Sr2HfGeO6 in Fm-3m by PBE → electron effective mass 0.38 m_e
wurtzite gallium arsenide, biaxially strained by +1.2% in the (0001) plane by LDA → energy relative to the unstrained cell 3.478 meV/atom, mean in-plane stress, positive in tension 2.023 GPa